Crystal; System; Theory; Remark; Basal-plane high-frequency permittivity ε_∞,11, 3 ∥ c; ε_zz^∞ (z ∥ c)
wurtzite AlN with In on 8.33% of the cation sites and La on 8.33% of the cation sites; stress-free, one quasi-random Al40In4La4N48 cell; DFT-LDA; the same calculation in r2SCAN+rVV10 missed its lab check; 5.27; 5.41
wz-Al0.67Sc0.33N:Ca,Si with 2.08% Ca and 2.08% Si as percentages of all cation sites; fully relaxed, single Al30Sc16SiCaN48 SQS; r²SCAN; the same calculation in r2SCAN+rVV10 missed its lab check; 4.97; 5.20